First-principles data

KAlMo₂O₈ (P3̄m1, no. 164) | LDA (remark: doubtful) | hole effective mass mh* harmonically averaged over directions 2.606 mₑ
PbHfN₂ (P3m1, no. 156) | PBE+D3(BJ) | hole effective mass mh* harmonically averaged over directions 0.717 mₑ
SnSSe (P3m1, no. 156), biaxial ε∥ = -0.8%, (0001) plane | PBE+D3(BJ) | hole effective mass mh* harmonically averaged over directions 0.613 mₑ | strain energy Es 1.425 meV/atom | average in-plane stress (tensile positive) -1.096 GPa
Si3Ge3N8 (P-6) | LDA (remark: doubtful) | hole effective mass mh* harmonically averaged over directions 1.628 mₑ
W₂Mo₂Se₇Te (Pm, no. 6), biaxial ε∥ = +1.5%, (100) plane | GFN1-xTB (tight binding) (remark: doubtful: it relaxed to a cell whose proportions differ from the given one's by over 8%) | hole effective mass mh* harmonically averaged over directions 0.465 mₑ | strain energy Es 4.450 meV/atom | average in-plane stress (tensile positive) 2.387 GPa
nitratine (NaNO₃) (R3̄c, no. 167), P = 8 GPa | r2SCAN (remark: doubtful) | hole effective mass mh* harmonically averaged over directions 6.243 mₑ
TaNbV₂O₁₀ (Pm, no. 6) | RPBE+U | hole effective mass mh* harmonically averaged over directions 2.659 mₑ
Al₄Se₃S (P3m1, no. 156) | PBE+D3(BJ) | hole effective mass mh* harmonically averaged over directions 0.463 mₑ | Voigt–Reuss–Hill shear modulus 18.81 GPa | VRH Young's modulus 47.10 GPa | second-order elastic constant C11 96.56 GPa | second-order elastic constant C12 25.74 GPa
AgCu₃OS (R3m, no. 160) | PBE | hole effective mass mh* harmonically averaged over directions 4.417 mₑ | Voigt–Reuss–Hill shear modulus 8.22 GPa | VRH Young's modulus 23.40 GPa | second-order elastic constant C11 59.45 GPa | second-order elastic constant C12 39.73 GPa
Ge₅SiN₈ (F4̄3m, no. 216), biaxial ε∥ = +1%, (111) plane | PBE (remark: doubtful) | hole effective mass mh* harmonically averaged over directions 0.715 mₑ
Ba₂ZrSnO₆ (P4/mmm, no. 123) | r2SCAN (remark: doubtful) | hole effective mass mh* harmonically averaged over directions 1.196 mₑ
SiO2 (P6422), +4.5% uniaxial strain along [1-100] | r2SCAN (remark: doubtful) | hole effective mass mh* harmonically averaged over directions 2.614 mₑ | strain energy Es 11.72 meV/atom
GeHf₅N₈ (Pm, no. 6) | PBE (remark: doubtful) | hole effective mass mh* harmonically averaged over directions 1.770 mₑ
kyanite (Al₂SiO₅) (P1̄, no. 2), P = 4.5 GPa | PBEsol+D3 | hole effective mass mh* harmonically averaged over directions 2.333 mₑ
GeSi₂O₆ (C2, no. 5) | LDA | hole effective mass mh* harmonically averaged over directions 3.234 mₑ
RbTlSnF6 (P3m1), on the lattice of CsTlSnF6 | AM05 (remark: doubtful) | hole effective mass mh* harmonically averaged over directions 2.931 mₑ
RbSr₂AsBr₂ (P6̄m2, no. 187) | PBEsol | hole effective mass mh* harmonically averaged over directions 0.618 mₑ | Voigt–Reuss–Hill shear modulus 13.60 GPa | VRH Young's modulus 34.57 GPa | second-order elastic constant C11 44.10 GPa | second-order elastic constant C12 20.39 GPa
Mg3Zn5SSe7 (Pm), +3% biaxial strain in the (010) plane | TPSS | hole effective mass mh* harmonically averaged over directions 0.329 mₑ
CsLuSn₂O₆ (Amm2, no. 38), P = 1.5 GPa | revTPSS | hole effective mass mh* harmonically averaged over directions 1.772 mₑ
Al₂AsSb (R3m, no. 160), biaxial ε∥ = +0.8%, (0001) plane | PBE | hole effective mass mh* harmonically averaged over directions 0.168 mₑ | strain energy Es 1.261 meV/atom | average in-plane stress (tensile positive) 0.961 GPa
K₆ZnS₄ (P6₃mc, no. 186) | r2SCAN (remark: doubtful) | hole effective mass mh* harmonically averaged over directions 1.566 mₑ
Mg₂SnSiO₆ (Cc, no. 9), at the lattice parameters of Mg₂GeSiO₆ | AM05 (remark: doubtful) | hole effective mass mh* harmonically averaged over directions 2.529 mₑ
GeSiC₂ (P6₃mc, no. 186) | PBEsol | hole effective mass mh* harmonically averaged over directions 0.542 mₑ
Mg₂Zn₂S₂SeTe (P1, no. 1), biaxial ε∥ = -2%, (001) plane | PBE | hole effective mass mh* harmonically averaged over directions 0.454 mₑ | strain energy Es 5.087 meV/atom | average in-plane stress (tensile positive) -1.564 GPa